Calculated properties

| Compound | Symmetry | System | observed | Functional | Remark | Result |
|---|---|---|---|---|---|---|
| CdMgS₄Zn₂ | P4̄2m | - | - | DFT (PBEsol) | - | static refractive index n(0) averaged over directions 2.369 |
| Ge₂NbO₈Sc | I4̄ | - | - | DFT (PBEsol) | - | static refractive index n(0) averaged over directions 2.353; birefringence n_∥ − n_⊥ relative to the optic axis -0.110 |
| Ba2MgTeO6 | Fm-3m | - | - | DFT (PBEsol) | - | static refractive index n(0) averaged over directions 2.024; birefringence n_∥ − n_⊥ relative to the optic axis 0.000 |
| MgNSSc | P4/mmm | - | - | DFT (PBEsol) | doubtful | static refractive index n(0) averaged over directions 3.183 |
| matlockite-type BaFI | - | - | - | DFT (PBEsol) | - | static refractive index n(0) averaged over directions 1.971; birefringence n_∥ − n_⊥ relative to the optic axis -0.049 |
| PbFCl-type FISr | - | - | - | DFT (PBEsol) | - | static refractive index n(0) averaged over directions 1.911; birefringence n_∥ − n_⊥ relative to the optic axis -0.099 |
| AgLiO₄S | I4̄ | - | - | DFT (PBEsol) | - | static refractive index n(0) averaged over directions 1.634; birefringence n_∥ − n_⊥ relative to the optic axis 0.018 |
| Al₂Ga₃InN₆ | P4̄m2 | - | - | DFT (PBEsol) | - | static refractive index n(0) averaged over directions 2.432 |
| CdMgTe₂ | I4̄2d | - | - | DFT (PBEsol) | - | static refractive index n(0) averaged over directions 2.624 |
| CsKLa₂O₄ | P6̄m2 | - | - | DFT (PBEsol) | - | static refractive index n(0) averaged over directions 1.998; birefringence n_∥ − n_⊥ relative to the optic axis -0.151 |
| half-Heusler PbPtZr | - | - | - | DFT (PBEsol) | - | static refractive index n(0) averaged over directions 4.434; birefringence n_∥ − n_⊥ relative to the optic axis 0.000 |
| ClCuO₂Sr₂ | R3̄m | - | - | DFT (PBEsol) | - | static refractive index n(0) averaged over directions 1.937; birefringence n_∥ − n_⊥ relative to the optic axis -0.091 |
| O₈SiSn₆ | F4̄3m | +2.25% shear strain between [110] and [001] | - | r²SCAN+D3(BJ)-ATM | doubtful: the cells may differ in a second way, such as a distortion that only some of them made, so their differences needn't come from the stated change | static refractive index n(0) averaged over directions 2.221 |
| AsCa₂Cs₂Sb | P4mm | - | - | DFT (PBEsol) | - | static refractive index n(0) averaged over directions 2.530 |
| KNa3S2 | P-4m2 | - | - | DFT (PBEsol) | - | static refractive index n(0) averaged over directions 1.871; birefringence n_∥ − n_⊥ relative to the optic axis 0.003 |
| silica (SiO₂) | P6₃22 | - | SiO2 (amorphous, fused silica): refractive index 1.45 (visible); SiO2 (quartz (amethyst), P3121): size of the birefringence 0.009 (single crystal) | DFT (LDA) | - | static refractive index n(0) averaged over directions 1.473; birefringence n_∥ − n_⊥ relative to the optic axis 0.005 |
| Al₃Ga₂InP₆ | P4̄m2 | - | - | DFT (PBEsol) | - | static refractive index n(0) averaged over directions 3.085 |
| AlNaS₂ | R3̄m | - | - | DFT (PBEsol) | - | static refractive index n(0) averaged over directions 2.308; birefringence n_∥ − n_⊥ relative to the optic axis -0.253 |
| SSeSr₂ | P4/mmm | - | - | DFT (PBEsol) | - | static refractive index n(0) averaged over directions 2.263; birefringence n_∥ − n_⊥ relative to the optic axis -0.003 |
| CCa₂F₂N₂ | P3̄m1 | - | - | DFT (PBEsol) | - | static refractive index n(0) averaged over directions 1.673; birefringence n_∥ − n_⊥ relative to the optic axis 0.210 |
| Ca₂CsP₂Rb | P4mm | - | - | DFT (PBEsol) | - | static refractive index n(0) averaged over directions 2.418 |
| Al₆AsN₅ | P31m | - | - | DFT (PBEsol) | - | static refractive index n(0) averaged over directions 2.425; birefringence n_∥ − n_⊥ relative to the optic axis 0.091 |
| AgAlS₄Sn | I4̄ | - | - | DFT (PBEsol) | - | static refractive index n(0) averaged over directions 2.613; birefringence n_∥ − n_⊥ relative to the optic axis -0.040 |
| Ag₂BaHfSSe₃ | P1 | - | - | DFT (PBEsol) | - | static refractive index n(0) averaged over directions 2.775 |
| Ge₂N₈Si₃Sn | R3̄m | - | - | DFT (PBEsol) | - | static refractive index n(0) averaged over directions 2.503 |
| BeZn2S3 | R3m | - | - | DFT (PBEsol) | - | static refractive index n(0) averaged over directions 2.411; birefringence n_∥ − n_⊥ relative to the optic axis 0.041 |
| AgBeO₄V | I4̄ | - | - | DFT (PBEsol) | - | static refractive index n(0) averaged over directions 2.154 |
| K₂Li₂SeTe | P4mm | - | - | DFT (PBEsol) | - | static refractive index n(0) averaged over directions 2.095; birefringence n_∥ − n_⊥ relative to the optic axis -0.067 |
| AlCdInSe₄ | I4̄ | - | - | DFT (PBEsol) | - | static refractive index n(0) averaged over directions 2.674 |
| HfO₈Si₂Sn | Cmmm | - | - | DFT (PBEsol) | - | static refractive index n(0) averaged over directions 2.050 |
| AlMgRhTi | F4̄3m | - | - | DFT (PBEsol) | - | static refractive index n(0) averaged over directions 4.861; birefringence n_∥ − n_⊥ relative to the optic axis 0.000 |
| KLiTe | P6̄m2 | - | - | DFT (PBEsol) | - | static refractive index n(0) averaged over directions 2.094; birefringence n_∥ − n_⊥ relative to the optic axis -0.072 |